With GGA-PBEsol, we obtain for B4 Fe3 Ni1 (space group Imm2) a mean atomic volume of 8 Å³ per atom.
With r2SCAN meta-GGA, we obtain for Ge1 Pd6 Si2 (space group P$\bar{6}$) (uniaxially strained by -1% along [0001]) (remark: doubtful: the k-mesh, or the interpolation on it, may be too coarse) a DOS near E$_{F}$ (about ±0.2 eV) of 0.203 states/eV per atom.
With DFT-LDA, we obtain for Al1 As4 In6 Sb3 (space group Imm2) (-1% (001) biaxial strain) a distance from In to its farthest first-shell neighbor of 2.758 angstrom and an out-of-plane strain ε$_{⊥}$ for the (001) orientation of 1.137 %.
With r2SCAN meta-GGA, we obtain for Si4 Ti3 V1 (space group Pm) a calculated band gap of 0.0 eV.
Calculations on akimotoite (MgSiO3) (space group R-3) (+3% biaxial strain in the (0001) plane) with PET-OMat-S (machine-learned potential) yield a total energy per atom referenced to zero strain of 25.39 meV per atom and an average in-plane stress (tensile positive) of 14.24 GPa.
Calculations on Al1 N1 (-1.5% (0001) biaxial strain) with DFT-LDA yield a total energy per atom referenced to zero strain of 6.939 meV per atom and an average in-plane stress (tensile positive) of -7.430 GPa.
With r2SCAN meta-GGA, we obtain for TaNb3As2P2 (space group Cm) (-1% biaxial strain in the (001) plane) a distance from Ta to its farthest first-shell neighbor of 2.599 angstrom and an out-of-plane strain ε$_{⊥}$ for the (001) orientation of 0.861 %.
Calculations on Pb1 Se1 Sn1 Te1 (space group R3m) with rVV10 yield a mean atomic volume of 32 Å³ per atom.
With PBE+D3(BJ), we obtain for Cd1 Cl1 Hg1 P1 (space group Pmm2) (remark: doubtful) a hole eff. mass (directional harmonic avg.) of 0.477 m_0.
With GGA-PBE, we obtain for corundum V$_{2}$O$_{3}$ a magnetic moment per atom of 0.4 Bohr magnetons per atom.
With GGA-PBEsol, we obtain for LaAgOS (space group P3m1) (+3.6% uniaxial strain along [1-100]) a unit-cell parameter a of 4.217 angstrom, a c-axis length of 5.767 angstrom, a volumetric mass density of 5.705 g/cm^3, an average nearest-neighbour interatomic distance of 2.374 angstrom, a minimum first-shell coordination distance d$_{min}$ of La of 2.360 angstrom and a distance from La to its farthest first-shell neighbor of 2.467 angstrom. In experiments on unstrained LaAgOS (P4/nmm), the density is 6.3 g/cm³ (directly measured, not from X-ray cell, measured density).
Calculations on Eu3GaO (space group Pm-3m) with PW91 (remark: doubtful) yield a DOS near E$_{F}$ (about ±0.2 eV) of 0.549 states/eV per atom and a spin polarization ratio near the Fermi energy of -49.74 %.